First-principles data

[PBEsol] PdNiGe2 (space group P21/m, #11), -3.6% uniaxial strain along [001]: density of electronic states g(E) within roughly 0.2 eV on either side of the Fermi level = 0.302 states/eV per atom, uniaxial normal stress (compression negative) = -3.862 GPa
[PBEsol] Sc4ZrN5 (space group I4/m): bulk modulus K = 226 GPa